Simulation summary

formula  symmetry  case  functional  result  experiment
Cs₂Au₂Br₅I  Fmm2, no. 42  -  PBE  lattice constant a 11.44 Å; lattice constant b 11.87 Å; lattice constant c 11.37 Å; density 5.104 g/cm³; mean distance to the nearest neighbour 2.835 Å  -
MgCdZnTe₃  P3m1, no. 156  -  PBE  electron effective mass 0.11 m_e  -
ordered Ge₀.₀₆₂₅Si₀.₉₃₇₅  Amm2, no. 38  -0.8% biaxial strain parallel to (010)  PET-OMAD-S (machine-learned potential)  energy relative to the unstrained cell 1.429 meV/atom; mean in-plane stress, positive in tension -1.421 GPa  -
8H-ZnS  -  -  PBE  lattice constant a 3.849 Å; lattice constant c 25.17 Å; density 4.008 g/cm³; mean distance to the nearest neighbour 2.358 Å  a = 3.82, c = 24.96 Å (8H); ZnS (phase not stated): density 4.09 g/cm³ (300 K)